DFT results

crystal, system, theory, remark, initial-state O 1s binding-energy shift (relative to its element's mean in the defect-free film) [eV], initial-state O 1s binding-energy shift (relative to the same atom without the defect) [eV]
a-InGaZnO4 (cooling rate 270 K/ps), "O atom (bonded to 1 In, 2 Ga and 1 Zn; 3.85 Å from the defect) at an O vacancy holding one H (charge +1; as H on metal; the missing O was bonded to 2 In, 1 Ga and 1 Zn; nearest metals In at 2.0 Å, Zn at 2.2 Å, In at 2.8 Å, Ga at 3.3 Å and Ga at 3.5 Å)", r2SCAN meta-GGA, "not checked against measurements; a learned potential made the glass; includes a lasting rearrangement of the glass; without the cell's charged background, about 0.2 eV higher per unit of positive charge; with the core hole its sign may differ", 0.47, 0.18